First-principles data

Q: What does r²SCAN+rVV10 give for the (0001) surface plane of rhombohedral sodium rhodium selenide (NaRhSe₂) (R-3m, #166)?
A: The valence band maximum below the vacuum level is 2.32 eV.

Task: estimate the r²SCAN+U result for the (010) surface plane of monoclinic zirconium vanadium oxide (ZrVO₄) (P2/c, #13).
Answer: valence band maximum below the vacuum level 6.17 eV

Task: estimate the r²SCAN+U result for the (01-1) surface plane of triclinic LiFeSi₃O₈ (P-1, #2).
Answer: valence band maximum below the vacuum level 6.40 eV

Task: estimate the r²SCAN+D4 result for the (010) surface plane of orthorhombic silver mercury bromide (AgHgBr₃) (Cmc2₁, #36).
Answer: valence band maximum below the vacuum level 6.57 eV

Q: What does DFT-r2SCAN give for the (100) surface of HgGa2O4 (Fd-3m)?
A: The valence band maximum below the vacuum level is 6.06 eV.

Task: estimate the r²SCAN+rVV10 result for the (001) surface plane of monoclinic CaSb₂F₈ (C2/m, #12).
Answer: valence band maximum below the vacuum level 6.98 eV

Q: What does r²SCAN+rVV10 give for the (11-20) surface plane of rhombohedral HgInPSe (R3m, #160)?
A: The valence band maximum below the vacuum level is 5.54 eV.

Task: estimate the DFT-r2SCAN result for the (110) surface plane of cubic Hg₂₇SeS₂₆ (F-43m, #216).
Answer: valence band maximum below the vacuum level 5.75 eV